{"formula": "Pt2Sn3", "sg": "P6_3/mmc, #194", "case": "scandium-for-platinum substitution (Sc_Pt), with 25% scandium", "xc": "hybrid DFT (HSE06)", "density of states within about 0.4 eV of the Fermi level [states/eV per atom]": 0.297}
{"formula": "Li3SrNb4O12", "sg": "Im-3", "xc": "hybrid DFT (HSE06)", "density of states within about 0.4 eV of the Fermi level [states/eV per atom]": 0.131}
{"formula": "K2TaSnO6", "sg": "Fm-3m, #225", "xc": "hybrid DFT (HSE06)", "density of states within about 0.4 eV of the Fermi level [states/eV per atom]": 0.414}
{"formula": "Ta5Nb2MoC8", "sg": "C2/m, #12", "case": "zirconium-for-niobium substitution (Zr_Nb), 1 out of 4", "xc": "hybrid DFT (HSE06)", "density of states within about 0.4 eV of the Fermi level [states/eV per atom]": 0.272}
{"formula": "V2MoMn", "sg": "Fm-3m, #225", "xc": "TM", "density of states within about 0.4 eV of the Fermi level [states/eV per atom]": 0.634}
{"formula": "TiCoSi", "sg": "P31m, #157", "case": "lutetium-for-titanium substitution (Lu_Ti), 1 out of 9", "xc": "r²SCAN+SOC", "density of states within about 0.4 eV of the Fermi level [states/eV per atom]": 0.623}
{"formula": "AuAg12Sn3", "sg": "Amm2", "case": "neutral Au-on-Ag antisite (site 1 of 7), 32-atom cell", "xc": "DFT (PBEsol)", "density of states within about 0.4 eV of the Fermi level [states/eV per atom]": 0.286}
{"formula": "LaIr2GeP", "sg": "Cmme, #67", "case": "lead-for-germanium substitution (Pb_Ge), 1 out of 6", "xc": "optB86b-vdW", "density of states within about 0.4 eV of the Fermi level [states/eV per atom]": 0.569}
{"formula": "Y2Fe3Al", "sg": "P6_3/mmc, #194", "case": "neutral hydrogen in an interstitial position (H_i), supercell of 36 atoms", "xc": "BEEF-vdW", "density of states within about 0.4 eV of the Fermi level [states/eV per atom]": 0.922, "spin polarisation near the Fermi level [%]": -31.87, "net spin moment of the cell [μB]": 23.48, "largest spin moment on one atom [μB]": 1.703}
{"formula": "HfZn3AlGa2", "sg": "C2/m, #12", "xc": "r²SCAN+SOC", "density of states within about 0.4 eV of the Fermi level [states/eV per atom]": 0.273, "energy of mixing from HfZn3Ga3 and HfZn3Al3 in the R-3m structure [meV/atom]": -4.605}
{"formula": "Fe3GaSi2", "sg": "P6/mmm, #191", "xc": "optPBE-vdW", "density of states within about 0.4 eV of the Fermi level [states/eV per atom]": 0.632, "spin polarisation near the Fermi level [%]": -55.53, "largest spin moment on one atom [μB]": 1.406}
{"formula": "Hf3Si2", "sg": "P4/mbm, #127", "case": "cobalt-for-silicon substitution (Co_Si), 1 out of 12", "xc": "DFT (r2SCAN)", "density of states within about 0.4 eV of the Fermi level [states/eV per atom]": 0.671}
{"formula": "HfNi2Si2", "sg": "I4/mmm", "case": "Pb substituting for Ni, 10% Pb", "xc": "mBEEF", "density of states within about 0.4 eV of the Fermi level [states/eV per atom]": 0.387}
{"formula": "LaIrCoSi2", "sg": "I-4m2, #119", "case": "neutral silicon on the cobalt site (Si_Co), supercell of 25 atoms", "xc": "DFT (r2SCAN)", "density of states within about 0.4 eV of the Fermi level [states/eV per atom]": 0.479}
{"formula": "MgCu8In3", "sg": "Cm, #8", "case": "cadmium-for-indium substitution (Cd_In) (next to 12 Cu, 1 In and 3 Mg), 1 out of 9", "xc": "optB88-vdW", "density of states within about 0.4 eV of the Fermi level [states/eV per atom]": 0.358}
{"formula": "SnGe6", "sg": "R-3m", "xc": "DFT (r2SCAN)", "density of states within about 0.4 eV of the Fermi level [states/eV per atom]": 0.041}
{"formula": "InRuCo2C", "sg": "Cmmm, #65", "xc": "DFT (PBEsol)", "density of states within about 0.4 eV of the Fermi level [states/eV per atom]": 0.791, "spin polarisation near the Fermi level [%]": -24.71, "largest spin moment on one atom [μB]": 0.516}
{"formula": "MoSi2-type Ti2Pd", "case": "bismuth-for-titanium substitution (Bi_Ti), with 10% bismuth", "xc": "SCAN+rVV10", "density of states within about 0.4 eV of the Fermi level [states/eV per atom]": 0.746}
{"formula": "Au12AgZn3", "sg": "P4/mmm, #123", "case": "neutral missing gold atom (v_Au) (site 3 of 5), supercell of 32 atoms", "xc": "DFT (LDA)", "density of states within about 0.4 eV of the Fermi level [states/eV per atom]": 0.286}
{"formula": "CsRbCd2Sb2", "sg": "P4mm, #99", "case": "silicon-for-antimony substitution (Si_Sb) (site 1 of 2), 1 out of 8", "xc": "vdW-DF2", "density of states within about 0.4 eV of the Fermi level [states/eV per atom]": 0.279}
{"formula": "RhCo4Ga5", "sg": "P4/mmm, #123", "case": "neutral missing cobalt atom (v_Co) (next to 6 Co and 8 Ga), supercell of 40 atoms", "xc": "DFT (r2SCAN)", "density of states within about 0.4 eV of the Fermi level [states/eV per atom]": 0.415, "spin polarisation near the Fermi level [%]": 14.79, "largest spin moment on one atom [μB]": 0.794}
{"formula": "CuSnSb", "sg": "P3m1, #156", "xc": "DFT (r2SCAN)", "density of states within about 0.4 eV of the Fermi level [states/eV per atom]": 0.397}
{"formula": "Au3Cu5Sn8", "sg": "P3m1, #156", "xc": "DFT (PBEsol)", "density of states within about 0.4 eV of the Fermi level [states/eV per atom]": 0.342}
{"formula": "Sc3PTe", "sg": "P-1, #2", "case": "neutral oxygen in an interstitial position (O_i), supercell of 30 atoms", "xc": "r²SCAN+D3(BJ)", "density of states within about 0.4 eV of the Fermi level [states/eV per atom]": 0.692}